{"formula": "the gas-phase reaction LaCl2(OEt) → LaCl2 + OEt", "xc": "a collision-limit estimate on r2SCAN-D4//PBE0-D3(BJ)", "remark": "not checked against measurements", "log10 of an upper bound on the high-pressure rate constant in s⁻¹ (200 °C)": -32.8, "log10 of an upper bound on the high-pressure rate constant in s⁻¹ (300 °C)": -23.7, "log10 of an upper bound on the high-pressure rate constant in s⁻¹ (400 °C)": -17.3}
{"formula": "gas-phase reaction [GaH2(OMe)]2 → 2 GaH2(OMe)", "xc": "a collision-limit estimate on ωB97M(2)//PBE0-D3(BJ)", "remark": "not checked against measurements", "log10 of an upper bound on the high-pressure rate constant in s⁻¹ (200 °C)": -1.6, "log10 of an upper bound on the high-pressure rate constant in s⁻¹ (300 °C)": 2.1, "log10 of an upper bound on the high-pressure rate constant in s⁻¹ (400 °C)": 4.6}
{"formula": "gas-phase reaction AlH2(NMe2) → AlH(NMe2) + H", "xc": "a collision-limit estimate on ωB97M(2)//PBE0-D3(BJ)", "remark": "not checked against measurements", "log10 of an upper bound on the high-pressure rate constant in s⁻¹ (200 °C)": -22.9, "log10 of an upper bound on the high-pressure rate constant in s⁻¹ (300 °C)": -15.9, "log10 of an upper bound on the high-pressure rate constant in s⁻¹ (400 °C)": -11.0}
{"formula": "the gas-phase reaction InHMe2 → InHMe + Me", "xc": "a collision-limit estimate on PBE0-D3(BJ)", "remark": "not checked against measurements", "log10 of an upper bound on the high-pressure rate constant in s⁻¹ (200 °C)": -10.6, "log10 of an upper bound on the high-pressure rate constant in s⁻¹ (300 °C)": -5.6, "log10 of an upper bound on the high-pressure rate constant in s⁻¹ (400 °C)": -2.1}
{"formula": "the gas-phase reaction Sr(C5Me5)2 → Sr(C5Me5) + C5Me5", "xc": "a collision-limit estimate on PBE0-D3(BJ)", "remark": "not checked against measurements", "log10 of an upper bound on the high-pressure rate constant in s⁻¹ (200 °C)": -14.6, "log10 of an upper bound on the high-pressure rate constant in s⁻¹ (300 °C)": -8.5, "log10 of an upper bound on the high-pressure rate constant in s⁻¹ (400 °C)": -4.3}
{"formula": "gas-phase reaction Ag(allyl) → Ag + allyl", "xc": "a collision-limit estimate on PBE0-D3(BJ)", "remark": "not checked against measurements", "log10 of an upper bound on the high-pressure rate constant in s⁻¹ (200 °C)": 3.0, "log10 of an upper bound on the high-pressure rate constant in s⁻¹ (300 °C)": 5.2, "log10 of an upper bound on the high-pressure rate constant in s⁻¹ (400 °C)": 6.7}
{"formula": "the gas-phase reaction Rh(MeCp)(cod) → Rh(cod) + MeCp", "case": "cod: 1,5-cyclooctadiene", "xc": "a collision-limit estimate on PBE0-D3(BJ)", "remark": "not checked against measurements", "log10 of an upper bound on the high-pressure rate constant in s⁻¹ (200 °C)": -20.2, "log10 of an upper bound on the high-pressure rate constant in s⁻¹ (300 °C)": -13.0, "log10 of an upper bound on the high-pressure rate constant in s⁻¹ (400 °C)": -7.9}
{"formula": "gas-phase reaction HfCl4 → HfCl3 + Cl", "xc": "a collision-limit estimate on ωB97M-V//PBE0-D3(BJ)", "remark": "not checked against measurements", "log10 of an upper bound on the high-pressure rate constant in s⁻¹ (200 °C)": -38.2, "log10 of an upper bound on the high-pressure rate constant in s⁻¹ (300 °C)": -28.6, "log10 of an upper bound on the high-pressure rate constant in s⁻¹ (400 °C)": -21.8}
{"formula": "gas-phase reaction Li(triaz) → Li + triaz", "case": "triaz: 1,3-diisopropyltriazenido", "xc": "a collision-limit estimate on CCSD(T)//PBE0-D3(BJ)", "remark": "not checked against measurements; the program warned about an electronic state", "log10 of an upper bound on the high-pressure rate constant in s⁻¹ (200 °C)": -26.9, "log10 of an upper bound on the high-pressure rate constant in s⁻¹ (300 °C)": -19.2, "log10 of an upper bound on the high-pressure rate constant in s⁻¹ (400 °C)": -13.9}
{"formula": "gas-phase reaction In(OEt)3 → In(OEt)2 + OEt", "xc": "a collision-limit estimate on r2SCAN-D4//PBE0-D3(BJ)", "remark": "not checked against measurements", "log10 of an upper bound on the high-pressure rate constant in s⁻¹ (200 °C)": -8.2, "log10 of an upper bound on the high-pressure rate constant in s⁻¹ (300 °C)": -3.3, "log10 of an upper bound on the high-pressure rate constant in s⁻¹ (400 °C)": 0.2}
{"formula": "gas-phase reaction As(NMe2) → As + NMe2", "xc": "a collision-limit estimate on r2SCAN-D4//PBE0-D3(BJ)", "remark": "not checked against measurements; a ground state's spin is unsure", "log10 of an upper bound on the high-pressure rate constant in s⁻¹ (200 °C)": -5.2, "log10 of an upper bound on the high-pressure rate constant in s⁻¹ (300 °C)": -1.4, "log10 of an upper bound on the high-pressure rate constant in s⁻¹ (400 °C)": 1.3}
{"formula": "the gas-phase reaction InMe(NMe2)2 → In(NMe2)2 + Me", "xc": "a collision-limit estimate on PBE0-D3(BJ)", "remark": "not checked against measurements", "log10 of an upper bound on the high-pressure rate constant in s⁻¹ (200 °C)": -9.6, "log10 of an upper bound on the high-pressure rate constant in s⁻¹ (300 °C)": -4.8, "log10 of an upper bound on the high-pressure rate constant in s⁻¹ (400 °C)": -1.4}